Calculated properties

formula  space group  case  theory  remark  migration energy E_m within the (001) plane excluding ZPE [eV]  diffusion barrier in the (001) plane with r2SCAN zero-point correction [eV]
Al3Ti  I4/mmm  B_{i} diffusion  PBEsol on rescaled r2SCAN geometries  not checked against measurements  1.32  1.28